Ba$_2$AgB$_2$O$_6$ (C2/m, No. 12), Si atom occupying a B lattice site, 1-in-6 replacement / r2SCAN+SOC (remark: doubtful: it includes the strain energy of another functional's geometry) / substitution energy -0.18 eV
Ru$_4$Rh (P$\bar{3}$m1, No. 164), Au atom occupying a Ru lattice site (site 4 of 4), 4.17% Au doping / TASK / density of states within about 0.4 eV of the Fermi level 0.877 states/eV per atom